Relaxed structures from a DFT study of an extra N atom in amorphous Ru72B28

They can include metastable forms, forms that only their symmetry keeps from distorting, and reference structures, such as a clean host or a free molecule. Many lattices were held, and may come from another functional. Learned potentials proposed many of the starting structures, and made any amorphous part.

A cell of the glass with one added N atom (30 B, 1 N and 78 Ru atoms), relaxed in r2SCAN:
109
Lattice="10.6971 -0.0235 -0.1203 -0.0223 11.1491 0.125 -0.1191 0.1238 10.6524" pbc="T T T"
B 10.458 7.487 0.031
B 1.847 1.759 0.185
B 2.327 8.102 0.221
Ru 0.754 9.572 0.385
Ru 8.137 3.86 0.479
B 7.727 9.113 0.505
N 2.241 5.031 0.62
Ru 7.491 1.482 0.785
B 4.631 6.019 0.925
B 2.78 0.396 0.956
Ru 6.233 7.649 0.951
Ru 1.165 3.504 1.137
Ru 10.157 5.4 1.166
B 7.814 5.998 1.169
Ru 9.197 10.708 1.236
Ru 5.622 3.135 1.319
B 5.076 9.379 1.308
Ru 5.031 0.361 1.511
Ru 8.92 7.816 1.686
Ru 0.731 0.838 1.807
Ru 3.707 7.749 1.81
Ru 3.262 2.311 1.853
Ru 1.125 7.35 1.987
Ru 9.768 3.061 2.267
Ru 3.19 5.138 2.357
Ru 7.03 9.805 2.366
Ru 2.214 9.956 2.488
Ru 5.913 5.401 2.556
B 6.045 1.677 2.925
Ru 8.559 5.513 3.142
Ru 8.27 0.935 3.233
B 10.447 1.176 3.536
Ru 7.351 3.369 3.467
Ru 4.616 9.418 3.482
B 8.731 8.744 3.595
Ru 10.422 10.165 3.569
Ru 0.487 4.909 3.665
Ru 6.841 7.58 3.74
B 5.946 11.124 3.697
Ru 1.548 2.492 3.837
Ru 4.752 3.282 3.8
B 2.104 6.338 3.777
Ru 3.691 0.689 3.925
Ru 10.389 7.424 4.008
Ru 4.309 6.793 4.259
Ru 2.218 8.336 4.365
B 1.806 10.619 4.495
Ru 9.742 2.778 4.735
Ru 7.696 10.095 4.852
Ru 2.826 4.575 4.968
Ru 6.204 1.519 5.114
Ru 6.129 5.255 5.117
B 7.876 6.373 5.163
B 3.113 2.414 5.317
B 4.146 8.715 5.423
Ru 9.607 5.363 5.545
B 9.662 10.321 5.59
Ru 0.559 0.713 5.656
B 4.202 1.083 5.944
Ru 8.702 8.111 5.935
Ru 5.384 10.316 5.898
Ru 1.145 6.41 5.958
Ru 7.686 3.468 6.083
B 4.256 5.553 6.138
Ru 0.57 9.019 6.114
Ru 8.504 0.911 6.191
Ru 1.053 3.338 6.409
Ru 5.995 7.733 6.391
Ru 2.815 10.296 6.402
Ru 4.841 3.31 6.677
B 9.687 3.584 6.818
Ru 3.403 7.428 6.91
Ru 2.752 1.6 7.378
Ru 7.827 5.94 7.386
B 6.928 2.139 7.466
Ru 7.216 9.858 7.569
Ru 2.663 4.952 7.668
B 6.649 4.171 7.77
Ru 9.925 10.372 7.764
Ru 5.311 0.76 7.877
Ru 10.267 1.726 7.88
Ru 10.41 7.546 7.9
Ru 5.235 5.757 7.985
B 8.364 8.056 8.029
B 1.742 6.811 8.092
Ru -0.065 5.064 8.161
Ru 4.684 9.34 8.188
B 3.752 3.254 8.545
Ru 1.834 8.951 8.601
B 3.102 10.884 8.563
Ru 8.544 3.533 8.674
Ru 7.986 0.9 8.898
Ru 6.55 7.682 9.04
Ru 1.469 3.148 9.15
Ru 1.252 0.456 9.345
Ru 5.928 3.007 9.338
Ru 8.766 6.316 9.774
Ru 3.958 7.287 9.78
Ru 9.047 9.029 9.797
Ru 3.689 1.566 9.926
B 9.859 11.059 9.864
B 10.137 4.286 10.036
Ru 1.287 6.469 10.121
B 5.788 1.087 10.186
Ru 6.081 10.198 10.164
Ru 3.699 4.416 10.416
Ru 6.12 5.471 10.416
Ru 9.888 1.983 10.456
Ru 3.346 9.969 10.603

A cell of the glass after its guest was taken out (30 B and 78 Ru atoms), relaxed in r2SCAN:
108
Lattice="10.6971 -0.0235 -0.1203 -0.0223 11.1491 0.125 -0.1191 0.1238 10.6524" pbc="T T T"
B 1.829 1.831 0.21
B 2.269 8.009 0.184
Ru 0.765 9.535 0.362
Ru 8.124 3.882 0.494
B 7.714 9.099 0.525
Ru 7.499 1.499 0.802
B 4.487 5.92 0.887
Ru 6.21 7.653 0.928
B 2.77 0.417 0.95
Ru 1.274 3.732 1.008
Ru 10.148 5.41 1.149
B 7.769 6.011 1.168
Ru 9.21 10.711 1.244
Ru 5.631 3.149 1.324
B 5.059 9.38 1.312
Ru 5.033 0.374 1.511
Ru 8.93 7.814 1.696
Ru 0.753 0.839 1.809
Ru 3.254 2.377 1.818
Ru 3.689 7.704 1.789
Ru 1.123 7.31 1.981
Ru 9.83 3.058 2.219
Ru 3.068 5.119 2.324
Ru 7.025 9.804 2.37
Ru 5.843 5.422 2.534
Ru 2.217 9.941 2.473
B 6.053 1.679 2.921
Ru 8.549 5.518 3.134
Ru 8.288 0.927 3.246
Ru 7.361 3.385 3.447
B 10.453 1.181 3.522
Ru 4.599 9.415 3.469
Ru 0.485 4.912 3.636
B 8.746 8.731 3.605
Ru 10.438 10.158 3.572
Ru 6.839 7.56 3.691
B 5.938 11.117 3.703
Ru 1.535 2.52 3.805
Ru 4.738 3.293 3.803
B 2.104 6.346 3.784
Ru 3.674 0.703 3.919
Ru 10.393 7.42 4.028
Ru 4.311 6.822 4.269
Ru 2.201 8.342 4.377
B 1.811 10.623 4.49
Ru 9.739 2.792 4.705
Ru 7.711 10.06 4.862
Ru 2.817 4.587 4.968
Ru 6.193 1.525 5.099
Ru 6.135 5.282 5.117
B 7.888 6.423 5.154
B 3.083 2.416 5.313
B 4.155 8.722 5.417
Ru 9.601 5.375 5.545
Ru 0.562 0.728 5.644
B 9.685 10.309 5.591
B 4.195 1.095 5.939
Ru 5.395 10.322 5.897
Ru 1.14 6.411 6.016
Ru 8.764 8.108 6.03
Ru 7.688 3.462 6.076
B 4.242 5.553 6.121
Ru 8.508 0.9 6.179
Ru 0.589 9.005 6.16
Ru 1.044 3.355 6.397
Ru 6.002 7.745 6.371
Ru 2.826 10.311 6.396
Ru 4.828 3.298 6.653
B 9.684 3.583 6.813
Ru 3.406 7.438 6.916
Ru 2.729 1.604 7.377
Ru 7.822 5.928 7.385
B 6.941 2.146 7.485
Ru 7.228 9.851 7.581
Ru 2.674 4.959 7.7
B 6.646 4.145 7.764
Ru 9.925 10.376 7.768
Ru 5.309 0.776 7.876
Ru 10.269 1.727 7.874
Ru 5.269 5.751 7.941
Ru 10.506 7.575 8.065
B 8.385 8.019 8.075
Ru -0.078 5.096 8.155
B 1.805 6.793 8.211
Ru 4.675 9.345 8.199
B 3.755 3.227 8.524
Ru 1.924 8.989 8.604
B 3.138 10.919 8.59
Ru 8.546 3.543 8.682
Ru 7.996 0.912 8.921
Ru 6.528 7.678 9.03
Ru 1.452 3.185 9.148
Ru 1.249 0.469 9.38
Ru 5.894 3.03 9.356
Ru 3.905 7.252 9.737
Ru 8.73 6.308 9.765
Ru 9.042 9.028 9.821
Ru 3.684 1.569 9.924
B 9.863 11.047 9.872
B 10.185 4.317 10.023
B 5.798 1.099 10.185
Ru 1.408 6.145 10.223
Ru 6.082 10.205 10.169
Ru 9.902 1.975 10.44
Ru 3.619 4.346 10.403
Ru 6.056 5.47 10.431
B 10.413 7.556 10.585
Ru 3.323 9.963 10.625

A cell of the glass with one added N atom (30 B, 1 N and 78 Ru atoms), relaxed in r2SCAN:
109
Lattice="10.6971 -0.0235 -0.1203 -0.0223 11.1491 0.125 -0.1191 0.1238 10.6524" pbc="T T T"
B 2.307 7.949 0.146
B 1.823 1.868 0.228
Ru 0.582 9.304 0.453
Ru 8.127 3.858 0.577
B 7.71 9.13 0.603
Ru 7.439 1.473 0.804
B 4.512 5.879 0.94
Ru 6.251 7.644 0.893
B 2.749 0.417 0.972
Ru 1.303 3.767 0.992
Ru 10.199 5.42 1.09
B 7.737 6.021 1.188
Ru 5.602 3.155 1.332
B 5.067 9.353 1.307
Ru 9.188 10.677 1.266
Ru 4.99 0.356 1.521
Ru 9.004 7.816 1.646
Ru 0.768 0.842 1.821
Ru 3.707 7.666 1.758
Ru 3.233 2.369 1.851
Ru 1.176 7.239 1.975
Ru 9.836 3.07 2.251
Ru 3.098 5.073 2.348
Ru 7.005 9.776 2.424
Ru 2.158 9.911 2.458
Ru 5.868 5.421 2.571
B 6.101 1.652 2.904
Ru 8.6 5.497 3.054
Ru 8.281 0.918 3.231
Ru 4.545 9.407 3.436
B 10.43 1.168 3.515
Ru 7.356 3.381 3.478
Ru 0.514 4.876 3.605
B 8.708 8.697 3.623
Ru 10.408 10.144 3.577
B 5.911 11.092 3.703
Ru 4.754 3.251 3.808
B 2.099 6.335 3.795
Ru 6.822 7.526 3.779
Ru 3.678 0.688 3.917
Ru 1.526 2.457 3.854
Ru 10.356 7.371 3.999
Ru 4.253 6.802 4.252
Ru 2.111 8.347 4.372
B 1.775 10.7 4.41
Ru 9.735 2.747 4.729
Ru 7.707 10.071 4.894
Ru 2.837 4.547 4.968
Ru 6.201 1.477 5.098
Ru 6.003 5.214 5.147
B 7.798 6.227 5.149
B 3.067 2.394 5.347
B 4.129 8.652 5.364
Ru 9.563 5.3 5.506
B 9.665 10.326 5.601
Ru 0.552 0.677 5.696
Ru 8.646 7.97 5.898
Ru 5.33 10.296 5.864
B 4.176 1.075 5.952
Ru 1.108 6.286 5.972
Ru 7.643 3.446 6.084
Ru 8.495 0.921 6.201
B 4.166 5.608 6.173
Ru 0.48 8.921 6.151
Ru 2.78 10.263 6.251
Ru 1.04 3.387 6.434
Ru 5.917 7.692 6.388
Ru 4.814 3.229 6.667
B 9.633 3.526 6.804
Ru 3.325 7.47 6.904
Ru 2.69 1.555 7.392
Ru 7.777 5.888 7.402
B 6.899 2.117 7.491
Ru 7.063 9.85 7.58
Ru 2.66 4.999 7.733
N 8.824 8.875 7.726
B 1.37 10.852 7.675
B 6.585 4.127 7.762
Ru 5.286 0.714 7.886
Ru 10.007 10.456 7.868
Ru 10.257 1.807 7.962
Ru 10.524 5.041 8.031
Ru 5.197 5.711 8
B 1.571 6.802 8.045
Ru 10.263 7.497 8.1
Ru 4.635 9.321 8.178
B 3.706 3.192 8.526
B 3.064 10.855 8.641
Ru 8.476 3.536 8.705
Ru 1.86 8.854 8.663
Ru 7.949 0.921 8.946
Ru 6.497 7.669 8.957
Ru 1.441 3.225 9.142
Ru 5.834 3.008 9.364
Ru 1.188 0.371 9.585
Ru 8.838 9.02 9.707
Ru 8.561 6.183 9.787
Ru 4.037 7.255 9.805
Ru 3.647 1.536 9.937
B 9.782 11.051 9.95
B 10.149 4.271 10.024
Ru 1.415 6.182 10.102
B 5.745 1.068 10.189
Ru 6.066 10.173 10.166
Ru 3.59 4.377 10.386
Ru 9.839 1.995 10.511
Ru 6.05 5.42 10.474
B 10.265 7.474 10.465
Ru 3.257 9.922 10.664

A cell of the glass after its guest was taken out (30 B and 78 Ru atoms), relaxed in r2SCAN:
108
Lattice="10.6971 -0.0235 -0.1203 -0.0223 11.1491 0.125 -0.1191 0.1238 10.6524" pbc="T T T"
B 1.797 1.837 0.186
B 2.328 7.945 0.185
Ru 0.53 9.227 0.368
Ru 8.109 3.849 0.521
B 7.753 9.175 0.682
Ru 7.455 1.447 0.78
Ru 6.304 7.653 0.845
B 4.487 5.837 0.874
B 2.779 0.39 0.988
Ru 1.254 3.721 1.012
Ru 10.149 5.393 1.122
B 7.762 6.014 1.188
Ru 5.617 3.137 1.312
B 5.098 9.335 1.29
Ru 9.218 10.695 1.289
Ru 5.01 0.354 1.506
Ru 3.747 7.627 1.726
Ru 9.049 7.821 1.673
Ru 0.81 0.844 1.844
Ru 3.225 2.37 1.818
Ru 1.174 7.231 2.014
Ru 9.787 3.033 2.244
Ru 3.063 5.073 2.336
Ru 2.099 9.852 2.422
Ru 5.844 5.426 2.521
Ru 7.006 9.787 2.453
B 6.061 1.658 2.917
Ru 8.552 5.516 3.113
Ru 8.241 0.905 3.27
Ru 4.517 9.409 3.412
B 10.38 1.167 3.518
Ru 7.334 3.386 3.477
Ru 0.467 4.885 3.616
Ru 10.395 10.134 3.601
Ru 6.805 7.543 3.673
B 8.71 8.681 3.674
B 5.889 11.096 3.715
Ru 1.495 2.456 3.845
Ru 4.721 3.262 3.785
B 2.091 6.314 3.821
Ru 3.65 0.692 3.897
Ru 10.345 7.405 4.059
Ru 4.263 6.771 4.242
Ru 2.14 8.327 4.378
B 1.774 10.666 4.389
Ru 9.724 2.774 4.735
Ru 7.709 10.011 4.928
Ru 2.795 4.544 4.963
Ru 6.161 1.495 5.114
Ru 6.116 5.266 5.097
B 7.79 6.53 5.221
B 3.051 2.397 5.327
B 4.159 8.631 5.35
Ru 9.495 5.425 5.559
B 9.656 10.232 5.644
Ru 0.528 0.661 5.678
B 4.147 1.07 5.942
Ru 5.34 10.301 5.853
Ru 1.114 6.276 5.989
Ru 7.656 3.458 6.089
B 4.227 5.527 6.111
Ru 8.474 0.905 6.188
Ru 8.8 8.086 6.243
Ru 0.549 8.908 6.218
Ru 2.797 10.274 6.247
Ru 5.974 7.723 6.345
Ru 1.005 3.406 6.449
Ru 4.787 3.26 6.641
B 9.654 3.604 6.835
Ru 3.363 7.429 6.893
Ru 2.66 1.564 7.375
Ru 7.8 5.87 7.44
B 6.904 2.109 7.468
Ru 7.138 9.843 7.571
B 1.326 10.817 7.648
Ru 2.667 4.984 7.729
B 6.595 4.107 7.773
Ru 9.857 10.379 7.816
Ru 5.298 0.73 7.864
Ru 10.264 1.74 7.899
Ru 5.213 5.715 7.953
Ru 10.484 5.18 8.069
B 1.574 6.786 8.094
Ru 4.655 9.33 8.167
Ru 10.354 7.718 8.298
B 3.686 3.181 8.508
Ru 1.983 8.841 8.646
B 3.086 10.871 8.633
Ru 8.514 3.504 8.7
Ru 7.974 0.887 8.914
Ru 6.55 7.678 8.866
Ru 1.38 3.25 9.139
Ru 5.841 2.985 9.352
Ru 1.149 0.315 9.541
Ru 4.063 7.282 9.735
Ru 8.661 9.069 9.66
Ru 8.592 6.295 9.782
Ru 3.635 1.519 9.913
B 9.762 11.016 9.928
B 10.143 4.278 10.022
Ru 6.12 10.18 10.138
B 5.729 1.053 10.175
Ru 1.463 6.14 10.165
Ru 3.575 4.306 10.394
Ru 6.04 5.423 10.432
Ru 9.873 1.956 10.478
B 10.274 7.427 10.562
Ru 3.279 9.914 10.663

A cell of the glass with one added N atom (30 B, 1 N and 78 Ru atoms), relaxed in r2SCAN:
109
Lattice="10.8599 0.0124 0.0647 0.0137 10.7329 0.0556 0.0645 0.054 10.8724" pbc="T T T"
B 3.439 0.635 0.099
Ru 2.897 6.632 0.12
Ru 10.745 10.285 0.236
B 1.901 10.408 0.21
Ru 6.489 2.719 0.348
Ru 4.936 4.94 0.424
Ru 10.348 2.485 0.571
Ru 0.315 7.723 0.642
Ru 3.714 2.616 0.757
B 1.526 3.184 0.769
Ru 0.318 4.945 0.936
Ru 8.495 4.277 1.054
Ru 6.958 6.452 1.286
B 8.378 2.162 1.539
B 3.183 5.093 1.746
B 3.455 8.098 1.692
Ru 5.57 8.936 1.723
Ru 1.511 1.346 1.943
B 6.387 4.436 1.867
N 7.416 8.281 1.895
Ru 6.857 0.614 2.022
Ru 9.23 9.04 1.98
Ru 4.106 0.293 2.175
Ru 1.876 9.379 2.162
B 5.326 2.039 2.335
Ru 9.724 0.742 2.403
Ru 9.429 6.357 2.499
Ru 1.804 6.663 2.516
Ru 4.501 6.554 2.636
Ru 1.888 3.867 2.832
B 0.177 8.175 2.808
Ru 4.55 3.89 3.016
B 7.567 5.312 3.003
Ru 9.943 3.456 3.123
B 3.203 2.11 3.186
B 0.258 5.267 3.152
B 3.92 8.944 3.268
Ru 7.162 3.105 3.457
B 0.31 1.544 3.732
Ru 7.225 7.55 3.774
B 7.129 1.034 4.058
B 9.297 8.096 4.083
Ru 5.755 9.96 4.137
Ru 2.302 0.33 4.255
Ru 10.89 9.78 4.276
Ru 8.332 10.014 4.269
Ru 4.983 1.674 4.63
Ru 5.923 5.36 4.589
Ru 0.064 6.956 4.606
Ru 2.355 8.332 4.617
Ru 3.163 5.542 4.721
Ru 8.609 5.25 4.841
Ru 9.206 1.628 4.925
Ru 4.837 7.699 5.019
Ru 0.574 4.384 5.088
Ru 2.697 2.914 5.16
B 6.174 3.288 5.387
B 7.966 3.256 5.485
B 1.748 6.618 5.885
Ru 0.581 1.511 5.999
Ru 7.067 0.719 6.09
Ru 4.196 10.101 6.171
B 2.886 0.989 6.279
Ru 8.739 7.375 6.256
Ru 6.783 8.928 6.324
B 10.317 5.721 6.399
B 4.596 5.985 6.411
Ru 1.516 9.822 6.47
Ru 4.611 3.872 6.627
Ru 9.66 9.783 6.608
Ru 9.528 3.677 6.832
B 0.992 3.345 6.852
Ru 6.782 5.728 7.02
Ru 3.183 7.796 7.132
B 5.438 7.418 7.206
Ru 0.278 7.484 7.259
Ru 2.117 5.157 7.393
Ru 6.987 3.102 7.465
Ru 9.079 1.319 7.677
Ru 5.212 1.145 7.83
Ru 2.734 2.479 7.825
Ru 9.221 5.783 8.247
Ru 0.296 0.065 8.422
Ru 5.163 9.245 8.394
Ru 7.506 10.21 8.54
Ru 2.94 10.618 8.473
Ru 4.474 5.776 8.642
Ru 7.478 7.625 8.636
Ru 0.352 3.542 8.822
B 2.499 6.695 8.84
B 6.962 1.669 9.133
Ru 4.978 3.357 9.235
Ru 9.702 8.863 9.176
B 3.653 7.963 9.283
Ru 8.662 3.265 9.396
Ru 1.477 8.65 9.396
B 3.885 1.596 9.53
Ru 0.638 6.098 9.498
B 10.253 1.587 9.598
Ru 6.986 5.235 9.685
Ru 2.53 4.276 9.964
Ru 1.71 1.638 10.078
B 9.846 4.784 10.2
Ru 5.745 0.29 10.401
Ru 5.521 7.454 10.365
Ru 8.398 0.848 10.606
Ru 9.102 6.782 10.642
Ru 7.639 9.033 10.773
Ru 3.708 9.363 10.866

A cell of the glass with one added N atom (30 B, 1 N and 78 Ru atoms), relaxed in r2SCAN:
109
Lattice="10.8599 0.0124 0.0647 0.0137 10.7329 0.0556 0.0645 0.054 10.8724" pbc="T T T"
B 3.569 0.652 0.032
Ru 0.037 10.374 0.144
Ru 2.903 6.62 0.154
Ru 6.546 2.729 0.449
Ru 4.958 4.932 0.44
B 2.04 10.626 0.516
Ru 10.354 2.563 0.567
Ru 0.395 7.745 0.595
Ru 3.736 2.626 0.782
B 1.546 3.219 0.799
Ru 0.327 5.002 1.027
Ru 8.526 4.356 1.11
Ru 6.923 6.581 1.381
B 8.405 2.203 1.562
B 3.384 8.053 1.691
Ru 5.496 8.889 1.653
B 3.195 5.094 1.752
Ru 9.367 9.1 1.762
B 6.408 4.497 1.902
Ru 6.889 0.517 1.98
Ru 1.471 1.407 2.018
Ru 4.096 0.289 2.174
Ru 1.868 9.38 2.212
Ru 9.711 0.744 2.366
B 5.37 1.982 2.358
B 7.455 8.638 2.43
Ru 9.361 6.527 2.471
Ru 4.519 6.559 2.636
Ru 1.814 6.672 2.599
B 0.179 8.154 2.748
Ru 1.904 3.923 2.884
Ru 4.561 3.861 3.014
B 7.557 5.346 3.023
Ru 10.025 3.407 3.146
B 3.208 2.115 3.206
B 0.129 5.331 3.194
B 3.906 8.875 3.272
Ru 7.18 3.034 3.43
B 0.268 1.446 3.813
Ru 8.371 9.838 4.028
B 7.219 0.894 4.058
Ru 7.257 7.378 4.09
Ru 0.109 9.827 4.134
Ru 5.764 9.866 4.062
Ru 2.343 0.367 4.318
Ru 5.015 1.592 4.614
Ru 5.917 5.258 4.619
Ru 3.192 5.503 4.726
Ru 10.835 7.095 4.665
Ru 2.356 8.342 4.661
Ru 8.686 5.193 4.784
Ru 9.181 1.576 4.952
Ru 4.826 7.633 5.021
Ru 0.651 4.508 5.106
Ru 2.718 2.906 5.182
N 9.595 8.775 5.178
B 6.188 3.202 5.397
B 7.978 3.232 5.458
B 1.613 6.51 5.787
Ru 0.586 1.519 6.034
Ru 7.108 0.632 6.121
Ru 4.19 10.018 6.123
B 2.939 0.977 6.322
Ru 8.733 7.339 6.311
Ru 6.732 8.89 6.31
B 10.229 5.717 6.393
B 4.631 5.93 6.429
Ru 1.537 9.82 6.53
Ru 4.634 3.828 6.657
B 0.986 3.365 6.844
Ru 9.548 3.656 6.815
Ru 9.609 9.792 6.842
Ru 6.81 5.714 7.05
Ru 3.213 7.697 7.114
B 5.44 7.371 7.239
Ru 0.301 7.426 7.298
Ru 2.154 5.131 7.403
Ru 7.014 3.09 7.462
Ru 9.075 1.356 7.718
Ru 5.213 1.145 7.757
Ru 2.741 2.494 7.833
Ru 9.266 5.756 8.307
Ru 5.178 9.226 8.382
Ru 0.351 0.096 8.454
Ru 2.983 10.636 8.466
Ru 7.544 10.185 8.588
Ru 4.505 5.74 8.674
Ru 7.536 7.617 8.675
Ru 0.375 3.553 8.828
B 2.526 6.653 8.851
B 6.982 1.681 9.139
Ru 5.063 3.334 9.263
B 3.66 7.955 9.259
Ru 1.524 8.648 9.322
Ru 9.743 8.888 9.291
Ru 8.684 3.29 9.417
B 3.921 1.626 9.489
Ru 0.651 6.08 9.516
B 10.297 1.605 9.633
Ru 7.031 5.279 9.747
Ru 2.574 4.268 9.969
Ru 1.78 1.679 10.104
B 9.874 4.797 10.267
Ru 5.763 0.317 10.362
Ru 5.531 7.448 10.376
Ru 8.447 0.844 10.603
Ru 9.094 6.84 10.715
Ru 3.667 9.365 10.849
Ru 7.589 9.04 10.872

A cell of the glass with one added N atom (30 B, 1 N and 78 Ru atoms), relaxed in r2SCAN:
109
Lattice="11.254 -0.0861 0.1112 -0.0839 10.5414 -0.0226 0.1088 -0.0216 10.7288" pbc="T T T"
B 4.893 4.234 0.04
B 5.725 7.318 0.136
Ru 7.853 7.324 0.133
Ru 6.956 3.354 0.193
Ru 2.89 3.518 0.19
Ru 10.739 6.703 0.172
Ru 4.929 1.361 0.434
Ru 6.051 9.512 0.36
Ru 2.176 0.843 0.938
B 10.456 2.202 0.935
B 2.566 7.646 0.947
B 8.074 5.193 1.064
Ru 0.87 8.993 1.138
B 8.69 2.573 1.219
Ru 1.59 5.683 1.425
B 7.95 9.983 1.463
Ru 6.127 5.897 1.687
Ru 4.454 7.863 1.801
Ru 9.485 8.579 1.754
Ru 7.143 1.246 1.902
Ru 10.1 4.726 1.877
Ru 0.888 3.018 1.97
Ru 4.939 3.56 2.056
Ru 11.028 0.415 2.192
B 10.79 6.785 2.246
B 2.858 4.107 2.268
Ru 4.154 10.282 2.393
Ru 6.897 8.551 2.728
B 5.217 1.585 2.757
Ru 7.57 3.931 2.816
Ru 8.447 6.46 2.83
Ru 9.673 2.369 3.097
Ru 2.165 7.744 3.103
Ru 3.089 2.015 3.176
Ru 1.734 10.264 3.248
Ru 3.874 5.778 3.277
Ru 8.788 10.377 3.543
Ru 11.079 8.503 3.696
B 5.672 4.64 3.812
B 11.236 3.728 3.859
Ru 0.25 6.015 3.898
Ru 6.135 0.153 4.268
Ru 2.074 4.14 4.314
Ru 4.317 8.281 4.343
Ru 0.562 1.704 4.441
Ru 6.348 6.583 4.376
Ru 5.257 2.699 4.618
Ru 9.422 4.562 4.615
Ru 7.756 2.042 4.709
Ru 8.735 8.021 4.922
B 6.684 8.746 4.878
Ru 3.662 0.217 5.016
N 2.356 2.333 4.976
B 9.715 1.203 5.134
Ru 2.338 6.476 5.421
B 8.067 6.13 5.55
Ru 1.768 8.935 5.466
Ru 10.605 9.896 5.707
Ru 7.075 4.273 5.755
Ru 4.513 5.06 5.827
Ru 7.883 10.298 6.043
Ru 0.251 4.548 6.207
Ru 10.948 7.165 6.308
B 10.947 1.355 6.527
B 4.206 7.495 6.483
Ru 3.505 2.465 6.579
B 2.472 4.666 6.563
Ru 5.429 9.247 6.564
Ru 1.663 0.589 6.717
Ru 5.997 1.414 6.737
Ru 9.379 2.742 6.718
B 5.445 3.477 6.948
B 8.368 7.338 6.952
B 9.318 8.883 7.038
Ru 6.287 6.696 7.083
B 4.006 0.444 7.18
Ru 9.13 5.286 7.226
B 1.551 7.501 7.314
B 7.843 1.296 7.72
B 5.082 4.999 7.928
Ru 3.045 9.107 7.909
Ru 0.454 9.2 7.932
Ru 3.227 6.31 7.954
Ru 9.638 0.353 8.142
Ru 0.322 2.243 8.279
Ru 7.405 3.32 8.293
Ru 2.255 3.798 8.408
Ru 0.431 5.897 8.379
Ru 7.433 8.917 8.354
B 10.439 3.931 8.475
B 7.814 6.629 8.636
Ru 9.692 7.567 8.768
Ru 5.215 -0.006 8.906
Ru 4.837 2.974 8.944
Ru 2.819 1.198 8.994
Ru 5.102 7.969 8.993
Ru 6.307 5.448 9.56
Ru 1.788 7.637 9.772
Ru 7.32 1.005 9.861
Ru 9.463 2.389 9.852
Ru 9.063 5.025 9.896
B 2.001 5.437 9.907
B 11.063 8.719 10.133
Ru 11.318 0.337 10.246
B 1.357 2.189 10.32
Ru 0.331 4.041 10.34
Ru 8.922 9.658 10.3
Ru 3.951 6.113 10.623
Ru 3.563 9.509 10.663

A cell of the glass after its guest was taken out (30 B and 78 Ru atoms), relaxed in r2SCAN:
108
Lattice="11.254 -0.0861 0.1112 -0.0839 10.5414 -0.0226 0.1088 -0.0216 10.7288" pbc="T T T"
Ru 10.678 6.667 0.14
Ru 6.978 3.372 0.244
Ru 2.862 3.462 0.229
B 5.679 7.286 0.185
Ru 4.938 1.465 0.421
Ru 5.997 9.494 0.386
Ru 2.166 0.83 0.9
B 10.501 2.155 0.937
B 2.574 7.648 0.934
B 8.228 5.523 1.088
Ru 0.807 8.901 1.123
B 8.755 2.694 1.244
Ru 1.542 5.71 1.412
B 7.913 10.001 1.493
Ru 6.293 6.031 1.82
Ru 4.43 7.899 1.834
Ru 9.413 8.505 1.801
Ru 10.034 4.692 1.863
Ru 7.173 1.31 1.962
Ru 0.877 3.018 2.02
Ru 4.973 3.703 2.031
Ru 11.005 0.329 2.227
B 10.888 6.82 2.232
B 2.858 4.178 2.28
Ru 4.192 10.333 2.36
B 5.228 1.668 2.68
Ru 7.62 3.948 2.814
Ru 6.917 8.515 2.777
Ru 3.079 2.059 3.023
Ru 9.712 2.324 3.097
Ru 8.572 6.398 3.138
Ru 2.124 7.722 3.111
Ru 1.77 10.241 3.179
Ru 3.871 5.82 3.308
Ru 8.749 10.417 3.56
B 5.749 4.713 3.825
Ru 11.064 8.527 3.758
B 0.098 3.694 3.922
Ru 0.156 5.961 3.879
Ru 6.081 0.201 4.256
Ru 0.716 1.675 4.401
Ru 2.163 4.082 4.372
Ru 4.239 8.342 4.362
Ru 5.19 2.763 4.542
Ru 6.319 6.652 4.488
Ru 7.733 2.073 4.713
Ru 9.451 4.382 4.669
Ru 3.571 0.423 4.933
B 6.63 8.826 4.874
Ru 8.706 8.125 4.999
B 9.731 1.265 5.131
Ru 1.768 8.985 5.441
B 8.202 6.103 5.464
Ru 2.323 6.506 5.456
Ru 7.091 4.32 5.844
Ru 4.486 5.09 5.783
Ru 10.61 10.01 5.755
Ru 7.845 10.371 6.049
Ru 0.267 3.923 6.22
B 4.289 7.345 6.337
Ru 10.943 7.353 6.264
B 11.035 1.604 6.434
Ru 3.342 2.628 6.447
B 2.406 4.668 6.573
Ru 5.386 9.201 6.609
Ru 1.668 0.623 6.718
Ru 5.86 1.362 6.665
Ru 9.185 2.654 6.803
B 5.321 3.349 6.752
B 8.422 7.273 6.947
B 9.283 8.906 7.036
Ru 9.418 5.27 7.133
Ru 6.325 6.705 7.134
B 3.92 0.507 7.163
B 1.641 7.567 7.33
B 5.63 4.763 7.678
B 7.637 1.104 7.816
Ru 3.32 6.357 7.955
Ru 0.474 9.248 7.968
Ru 3.051 9.169 7.963
Ru 0.6 5.821 8.101
Ru 9.584 0.322 8.204
Ru 0.282 2.196 8.343
Ru 7.294 3.208 8.393
Ru 7.453 8.912 8.354
Ru 2.247 3.805 8.462
B 10.441 3.952 8.543
B 7.872 6.568 8.645
Ru 9.774 7.505 8.676
Ru 4.727 2.929 8.823
Ru 5.215 0.057 8.901
Ru 2.755 1.207 8.987
Ru 5.101 7.998 9.018
Ru 6.238 5.409 9.556
Ru 8.902 4.985 9.816
Ru 1.786 7.584 9.756
Ru 9.444 2.388 9.879
B 2.006 5.438 9.894
Ru 7.336 0.993 9.958
B 11.07 8.675 10.095
Ru 11.271 0.289 10.316
Ru 0.308 4.093 10.314
Ru 8.896 9.625 10.345
B 1.267 2.182 10.36
B 4.989 4.021 10.644
Ru 3.519 9.507 10.639
Ru 3.953 6.043 10.72
Ru 7.873 7.349 10.697
